When the (1 1 0) surface plane of C₁₈H₃₀CdN₄O₆S₂ (P1̄) (terminated by H (out of C₃H), with H, H (out of CNH), C (out of CH), H, half a layer of H, H (out of CH), CN (out of CNH), CH, 2 H, OH₃, 3 C (out of C₃H) and C beneath, from the bulk band edges) is calculated with DFT-HSE06, the conduction band minimum below the vacuum level is 1.87 eV.

In experiments on AlN (P63mc), the electron affinity is 1.9 eV. We ran DFT-HSE06 on the (11-20) surface of wurtzite AlN (P63mc) (ending in AlN over AlN, from the bulk band edges) and found that its conduction band minimum below the vacuum level is 1.06 eV.

When the (103) surface of stannite Ag2CdGeSe4 (I-42m) (ending in Se over Ge, from the bulk band edges) is calculated with DFT-HSE06, the conduction band minimum below the vacuum level is 4.96 eV.

We ran DFT-r2SCAN on the (2 0 1) surface plane of CuMg₂O₃ (C2/m) (O-terminated, with CuMg₂O beneath, from the bulk band edges) and found that its conduction band minimum below the vacuum level is 3.64 eV.